Compound; Symmetry; Case; Functional; Remark; Result
Cu2ErSi2 (1 0 0); I4/mmm; 7.8 Å thick film; PET-OMat-S (machine-learned potential); -; surface energy γ 1.58 J m-2
Cd2OS; P3m1; neutral Cd vacancy (next to 3 O and 1 S), 36-atom cell, from the pure elements; DFT-LDA; doubtful: it includes the strain energy of another functional's geometry; energy of formation 3.50 eV
PtMgO3; R3c; -; DFT (r2SCAN); -; "lattice parameter along the a axis 5.150 Å; c lattice constant 13.75 Å; crystallographic density D_x 8.437 g/cc; mean NN distance 2.008 Å; minimum interatomic distance 2.002 Å"
Sr2NiCuAs2; P-6m2; neutral C interstitial, 24-atom cell; DFT (r2SCAN); -; displacement d_max of the most displaced host atom 0.733 Å